Calculated properties

r2SCAN predicts that intermetallic ZrPdSn [F-43m, #216] has an energy offset between the first and second valence bands of 0.00 eV.
r2SCAN+rVV10 predicts that Cl3IMg2 [P-3m1, #164] has an energy offset between the first and second valence bands of 0.00 eV.
r2SCAN+rVV10 predicts that In3SbTe6 [P21/m] has an energy offset between the first and second valence bands of 0.32 eV.
r2SCAN predicts that Na2AgCuF8 [P-1] has an energy offset between the first and second valence bands of 0.17 eV.
r2SCAN+rVV10 gives C7H5BrN2 [P2_1/c, #14] an energy offset between the first and second valence bands of 0.00 eV.
r2SCAN predicts that BrO4Rb [Pnma, #62] has an energy offset between the first and second valence bands of 0.00 eV.
r2SCAN gives Ca3O9Si2Sn [P2_1/c, #14] an energy offset between the first and second valence bands of 0.00 eV.
r2SCAN+rVV10 predicts that RbAg2VS4 (rubidium silver vanadium sulfide) [Ama2, #40] has an energy offset between the first and second valence bands of 0.00 eV.
r2SCAN+rVV10 gives C16H15N3O3S [P-1] an energy offset between the first and second valence bands of 0.14 eV.
r2SCAN+rVV10 predicts that Cl2N3S2V [P-1, #2] has an energy offset between the first and second valence bands of 0.21 eV.
r2SCAN+rVV10 gives Ag3VS4 (silver vanadium sulfide) [P-43m, #215] an energy offset between the first and second valence bands of 0.00 eV.
r2SCAN predicts that K3Mg(CO3)(PO4) [Pmmn] has an energy offset between the first and second valence bands of 0.00 eV.
r2SCAN gives Tb3InS6 (terbium indium sulfide) [Pnnm, #58] an energy offset between the first and second valence bands of 0.00 eV.
r2SCAN gives Rb6Si10O23 [P-62m] an energy offset between the first and second valence bands of 0.00 eV.
r2SCAN gives La3AcZr4O14 (lanthanum actinium zirconium oxide) [R-3m, #166] an energy offset between the first and second valence bands of 0.00 eV.
r2SCAN+rVV10 predicts that 3R-WSe2 [R3m] has an energy offset between the first and second valence bands of 1.59 eV.
r2SCAN+rVV10 predicts that SrS2O6 [R3] has an energy offset between the first and second valence bands of 0.33 eV.
r2SCAN gives LiMg2ReH6 [R-3m] an energy offset between the first and second valence bands of 0.04 eV.
r2SCAN predicts that F5GaGe [Immm, #71] has an energy offset between the first and second valence bands of 2.29 eV.
r2SCAN+rVV10 gives LiSr2InBr6 (lithium strontium indium bromide) [R3, #146] an energy offset between the first and second valence bands of 1.44 eV.
r2SCAN+rVV10 predicts that RbLiZrTe3 (rubidium lithium zirconium telluride) [P2_1/m, #11] has an energy offset between the first and second valence bands of 0.00 eV.
r2SCAN+rVV10 predicts that K2NdP2S7 [P2_1/c, #14] has an energy offset between the first and second valence bands of 0.00 eV.
r2SCAN predicts that GeSiSr4 [R-3m, #166] has an energy offset between the first and second valence bands of 0.00 eV.
r2SCAN gives C2CaO6Sr [Pmc2_1, #26] an energy offset between the first and second valence bands of 0.00 eV.